Formula & Space group & Case & Theory & Volume [Å^3/atom] \\
\hline
LuAgV4O12 & P-1 & +1% biaxial strain in the (001) plane & MACE-MPA-0 (machine-learned potential) & 16.0 \\
CuIn$_2$ & Fm$\bar{3}$m, cubic & - & PET-OMat-S (machine-learned potential) & 21.5 \\